Within RPBE, trigonal Fe(OH)$_2$ (P$\bar{3}$m1, #164) (compare: mixture) is found to have a formation energy in RPBE of -0.790 eV per atom and a largest moment on an atom in RPBE of 3.49 μB. Experiment gives Fe(OH)2 (P-3m1) a formation enthalpy of -568.19 kJ/mol (298 K).